Calculations on Ge_In defect near the interface between amorphous HfO2 and the amorphous In3GaZn2O8 beneath it (3.3 Å into the amorphous In3GaZn2O8 from interface 1) with r2SCAN (remark: one site in one model; shallow levels aren't counted) yield a stable charge state q for any E_F in the a-In3GaZn2O8 gap of 1 e.
With HSE06, we obtain for interstitial hydrogen near the interface between amorphous Al2O3 and the underlying amorphous In3GaZn2O8 (2.8 Å into the amorphous In3GaZn2O8 from interface 1, bonded to 1 O at charge +1, bonded to 1 In + 1 Zn at charge -1) (remark: one site in one model; shallow levels aren't counted; its depth differs with its charge) a stable charge state q for any E_F in the a-In3GaZn2O8 gap of 1 e.